DFT results

Formula, Space group, Case, Method, Result
tetragonal ordered Sn0.125Ge0.125Si0.75, P-42m, -, DFT (PBEsol), lattice parameter a 5.595 Å; unit-cell edge length c 5.604 Å
α-MoSi2, -, "Ta_{Mo}, 11.1% Ta", DFT (PBE), lattice parameter a 3.227 Å; unit-cell edge length c 7.920 Å; average distance from the dopant site to its 10 nearest neighbors 2.650 Å; relative change in volume per atom 0.956 %
InGaPAs, I212121, -, DFT (PBEsol), lattice parameter a 5.748 Å; b lattice parameter 5.751 Å; unit-cell edge length c 11.59 Å
tetragonal Ni2FeMn, P4/mmm, "Cu_{Ni}, 12.5% Cu", DFT (PBE), lattice parameter a 2.621 Å; unit-cell edge length c 6.946 Å; average distance from the dopant site to its 12 nearest neighbors 2.582 Å; relative change in volume per atom 0.661 %